With DFT (LDA), we obtain for orthorhombic CsCN (Pmmn, No. 59) a lowest zone-center optical phonon frequency (negative if imaginary) of -29.68 cm^-1, a direction-averaged optical dielectric constant of 2.306 and a polarization-averaged long-wavelength refractive index of 1.519.
With SevenNet-0 (machine-learned potential), we obtain for tetragonal Zr-Ni compound Zr₄Ni (I4/mmm, No. 139) a lowest zone-center optical phonon frequency (negative if imaginary) of 60.57 cm^-1.
Calculations on cubic V-Cd compound VCd₁₂ (Im3̄, No. 204) with PET-OMat-S (machine-learned potential) yield a lowest zone-center optical phonon frequency (negative if imaginary) of 37.74 cm^-1.
With PET-OMat-S (machine-learned potential), we obtain for monoclinic AgRhSi₂ (silver rhodium silicide) (P2₁/m, No. 11) a lowest zone-center optical phonon frequency (negative if imaginary) of 63.76 cm^-1.
With DFT (PBEsol), we obtain for orthorhombic B₃AlSb₃As (Pmm2, No. 25) a lowest zone-center optical phonon frequency (negative if imaginary) of 53.68 cm^-1.
Calculations on monoclinic In₆CN₂ (C2/m, No. 12) with DFT (PBEsol) yield a lowest zone-center optical phonon frequency (negative if imaginary) of 76.53 cm^-1.
With PET-OMat-S+D3(BJ) (machine-learned potential), we obtain for gray As (R3̄m, No. 166) (+2.4% biaxial strain in the (0001) plane) a lowest zone-center optical phonon frequency (negative if imaginary) of 160.6 cm^-1.
Calculations on tetragonal NiAuSb₄ (nickel gold antimonide) (P4/mmm, No. 123) with PET-OMat-S (machine-learned potential) yield a lowest zone-center optical phonon frequency (negative if imaginary) of 45.72 cm^-1.
Calculations on NaLiGe2Cl6 (R3) with DFT (PBEsol) yield a lowest zone-center optical phonon frequency (negative if imaginary) of 48.93 cm^-1, a direction-averaged optical dielectric constant of 3.583, a polarization-averaged long-wavelength refractive index of 1.893 and a double refraction (n_e − n_o) of -0.003.
With SevenNet-l3i5+D3(BJ) (machine-learned potential), we obtain for monoclinic TaNO₂F₆ (C2/m, No. 12) (remark: doubtful: it relaxed to a cell whose proportions differ from the given one's by over 8%) a lowest zone-center optical phonon frequency (negative if imaginary) of 35.12 cm^-1.
With rVV10, we obtain for triclinic C₂₂H₁₉NOSe (P1, No. 1) (at 2 GPa) (remark: doubtful: the cell isn't fully relaxed) a lowest zone-center optical phonon frequency (negative if imaginary) of 42.95 cm^-1.
Calculations on Cd2Mg4Se3Te3 (P3m1) with PET-OMat-S (machine-learned potential) yield a lowest zone-center optical phonon frequency (negative if imaginary) of 20.83 cm^-1.
Calculations on triclinic CuAg₂AsO₄ (P1, No. 1) with MACE-MPA-0 (machine-learned potential) yield a lowest zone-center optical phonon frequency (negative if imaginary) of 50.70 cm^-1.
With DFT (PBEsol), we obtain for RuCo2Pt5Ni2 (P2/m) a lowest zone-center optical phonon frequency (negative if imaginary) of 58.16 cm^-1.
Calculations on monoclinic Cu₃PSSe₃ (Cm, No. 8) with PET-OMAD-S (machine-learned potential) yield a lowest zone-center optical phonon frequency (negative if imaginary) of 59.04 cm^-1.
With optPBE-vdW, we obtain for cubic Ti-Ir-Co-Al compound TiIrCoAl (F4̄3m, No. 216) a lowest zone-center optical phonon frequency (negative if imaginary) of 179.8 cm^-1.
With PET-OMat-S (machine-learned potential), we obtain for rhombohedral ordered GeS₀.₄Se₀.₄Te₀.₂ (R3m, No. 160) a lowest zone-center optical phonon frequency (negative if imaginary) of 37.05 cm^-1.
With DFT (PBEsol), we obtain for rhombohedral Ti₂GaC (titanium gallium carbide) (R3m, No. 160) a lowest zone-center optical phonon frequency (negative if imaginary) of 116.8 cm^-1.
Calculations on monoclinic AgHgInTe₃ (silver mercury indium telluride) (Cm, No. 8) with MACE-MPA-0 (machine-learned potential) yield a lowest zone-center optical phonon frequency (negative if imaginary) of 26.87 cm^-1.
Calculations on trigonal MgPb₅SeTe₅ (P3m1, No. 156) with GFN1-xTB (tight binding) yield a lowest zone-center optical phonon frequency (negative if imaginary) of 34.96 cm^-1.
With MACE-MPA-0 (machine-learned potential), we obtain for Hf2MoPb (P4/mmm) a lowest zone-center optical phonon frequency (negative if imaginary) of 60.91 cm^-1.
With MACE-MPA-0+D3(BJ) (machine-learned potential), we obtain for monoclinic C₈H₄N₂Se₂ (P2₁/c, No. 14) (at 1 GPa) a lowest zone-center optical phonon frequency (negative if imaginary) of 23.00 cm^-1.
Calculations on monoclinic SnS₂ (tin sulfide) (P2₁/c, No. 14) with r²SCAN+rVV10 yield a lowest zone-center optical phonon frequency (negative if imaginary) of 17.14 cm^-1.
With vdW-DF-cx, we obtain for tetragonal SrRhIrGe₂ (strontium rhodium iridium germanide) (I4̄m2, No. 119) a lowest zone-center optical phonon frequency (negative if imaginary) of 127.4 cm^-1.